DFT results

Task: estimate the N12 result for intermetallic LuHfMnNi₂ in Pmmn, orthorhombic ((2,2) superlattice) (remark: doubtful: it relaxed to a cell whose proportions differ from the given one's by over 8%).
Answer: density of electronic states g(E) within roughly 0.4 eV on either side of the Fermi level 1.063 states/eV per atom, electron spin polarization in an energy window around E_F -12.47 % and maximum spin magnetic moment on a single atom 2.573 μB